First-principles data

1. Pt2Al3 (space group P-3m1), -0.8% biaxial strain in the (0001) plane: optB86b-vdW density of electronic states g(E) within roughly 0.2 eV on either side of the Fermi level 0.173 states/eV per atom, strain-induced change in total energy 1.847 meV/atom, ⟨σ∥⟩ (tension positive) -2.183 GPa
2. AgCu2Sn (space group P-6m2), -0.8% biaxial strain in the (0001) plane: LDA density of electronic states g(E) within roughly 0.2 eV on either side of the Fermi level 0.422 states/eV per atom, average electron speed at the Fermi level 9.346 10⁵ m/s, strain-induced change in total energy 1.102 meV/atom, ⟨σ∥⟩ (tension positive) -1.340 GPa
3. MoCo2Si6 (space group P-3m1), at 5 GPa: PBEsol density of electronic states g(E) within roughly 0.2 eV on either side of the Fermi level 0.369 states/eV per atom
4. trigonal ZrSi3C2Ge2 (space group P3m1), P = 10 GPa: PBEsol density of electronic states g(E) within roughly 0.2 eV on either side of the Fermi level 0.311 states/eV per atom
5. tetragonal RuTiSr2O6 (space group P4/mmm): LDA density of electronic states g(E) within roughly 0.2 eV on either side of the Fermi level 0.361 states/eV per atom
6. cubic double perovskite strontium chromium rhenium oxide, (110) plane strained biaxially by -1.2%: PBE (remark: doubtful) density of electronic states g(E) within roughly 0.2 eV on either side of the Fermi level 0.521 states/eV per atom
7. trigonal MgCu2SiO4 (space group P-3m1): PBE (remark: doubtful) density of electronic states g(E) within roughly 0.2 eV on either side of the Fermi level 0.352 states/eV per atom
8. monoclinic ordered NiSi0.25Ge0.75 (space group Pm), (001) plane strained biaxially by +1%: PBEsol density of electronic states g(E) within roughly 0.2 eV on either side of the Fermi level 0.281 states/eV per atom, strain-induced change in total energy 1.904 meV/atom, ⟨σ∥⟩ (tension positive) 2.385 GPa